Co$_{2}$NiPt$_{2}$ (Imm2, #44), -2.25% biaxial strain in the (001) plane
functional: EAM (force field)
volume per atom: 12.2 Å^3/atom

FeNi$_{5}$ (Pmmm, #47)
functional: DFT (PBEsol)
volume per atom: 10.5 Å^3/atom